4H-SiC (space group P63mc), O on C's site next to Sc on Si's site, 4H polytype, charge -1, on the C site with 4 Si at 1.88 to 1.90 Å and the Si site with 4 C at 1.88 to 1.89 Å, atom: Sc with 1 O at 2.11 Å and 3 C at 2.12 to 2.28 Å, part of the defect; r2SCAN ΔSCF (remark: such values missed their lab check, which had only other elements); core-level Sc 2p binding-energy shift (relative to Sc on Si's site at charge -1) 0.06 eV; initial-state part of the Sc 2p shift (relative to Sc on Si's site at charge -1) 0.43 eV; final-state (screening) part of the Sc 2p shift (relative to Sc on Si's site at charge -1) -0.37 eV
monoclinic hafnium(IV) oxide (space group P21/c), F_O–Sc_Hf complex, charge 0, on the O site with 3 Hf at 2.04 to 2.14 Å, atom: Sc with 6 O at 2.05 to 2.31 Å and 1 F at 2.19 Å, part of the defect; PBEsol ΔSCF on r2SCAN geometries (remark: such values missed their lab check, which had only other elements); core-level Sc 2p binding-energy shift (relative to Sc on Hf's site at charge -1) 0.50 eV
aluminium nitride, Sc_Al–V_N complex, charge +3, atom: Sc with 4 N at 2.00 to 2.86 Å, part of the defect; HSE06 ΔSCF on r2SCAN geometries (remark: such values missed their lab check, which had only other elements); core-level Sc 2p binding-energy shift (relative to Sc on Al's site at charge 0) 2.38 eV